DFT results

formula; symmetry; system; theory; remark; result
NbTaB2; Pmc21; -; PBEsol; -; "lowest optical phonon at the zone centre (negative if imaginary) 161.3 cm⁻¹; electron-phonon coupling constant λ 0.197; electrons' mean free path at 300 K 17.32 nm"
monoclinic ordered AuIn0.5Al0.5SSe; C2; biaxially strained by -3% in the (010) plane; r²SCAN; doubtful: two programs disagree under PBEsol; "lattice constant b 12.13 Å; lattice constant c 5.515 Å; shortest distance from Au to its first shell of neighbours 2.294 Å; longest distance from Au to its first shell of neighbours 2.406 Å; strain normal to the (010) plane 3.434 %"
hexagonal NbTiB4; P6/mmm; -; PBEsol; -; volume 9 Å³/atom
tetragonal Ti2Mo2Ru; I4/mmm; -; RPA@r2SCAN; -; formation energy -0.4 eV/atom